In₄SnSe₈ (indium tin selenide) in R3m, no. 160 / r2SCAN-L / electronic density of states near the Fermi level (within about 0.4 eV) 0.420 states/eV per atom
Cr4BC in I422, -0.8% biaxial strain in the (001) plane / DFT (r2SCAN) / electronic density of states near the Fermi level (within about 0.2 eV) 0.772 states/eV per atom / ΔE vs. the undeformed cell 2.105 meV atom⁻¹ / ⟨σ∥⟩ (tension positive) -4.768 GPa
MnIrNiAl intermetallic in Pmmm, no. 47 / DFT-PBEsol / cell volume per atom 12.7 Å³ per atom
Co₂Ru₄Ni₆Cu₃ intermetallic in C2/m, no. 12, -1.5% uniaxial strain along [010] / PBEsol+DMFT / largest long-lived d-shell local moment in the paramagnetic state 0.464 μB / maximum equal-time d-shell moment 1.552 μB / quasiparticle mass enhancement 1.663
MnAl2PbO6 in R3 / DFT-PBEsol (remark: not the ground state; without LO-TO splitting) / maximum zone-center phonon frequency (no LO-TO splitting) 693 cm⁻¹
FeSnPb in Ima2, spins alternating (100) planes / DFT-PBEsol / cell volume per atom 19.4 Å³ per atom
ZrPt₇ intermetallic in Fm-3m, no. 225 / DFT-PBEsol / cell volume per atom 15.5 Å³ per atom
MgWN₂ (magnesium tungsten nitride) in P6₃/mmc, no. 194, +2% biaxial strain in the (0001) plane / mBJ / direction-averaged hole mass mh (harmonic mean) 0.396 m₀
ordered Ba₀.₅Sr₀.₅In in R3m, no. 160 / DFT-PBEsol / lowest zone-centre optic mode frequency (negative when imaginary) 71.15 cm⁻¹
YAu₂GaAl intermetallic in P4/nmm, no. 129 / LAK / cell volume per atom 20.2 Å³ per atom
Ga₃BP₄ in I-42m, no. 121, Fmm2 order / DFT (r2SCAN) / heat of formation -0.40 eV per atom
CoCu₂ intermetallic in P2₁/m, no. 11 / EAM (force field) (remark: not the ground state) / Debye temperature derived from elastic moduli 374.3 K
PbCuO₂ (lead copper oxide) in Cmmm, no. 65 / DFT-PBEsol / electronic density of states near the Fermi level (within about 0.2 eV) 0.374 states/eV per atom
BaBi2O4 in Fd-3m, on the lattice of BaLu2O4 / LAK / electron band mass 0.42 m₀
TiIrCoRu intermetallic in F-43m, no. 216 / DFT (LDA) (remark: doubtful) / heat of formation -0.02 eV per atom
RuRhNiAg intermetallic in Cmm2, no. 35 / DFT (r2SCAN) / electronic density of states near the Fermi level (within about 0.2 eV) 1.270 states/eV per atom / average band velocity magnitude at EF 2.982 10⁵ m/s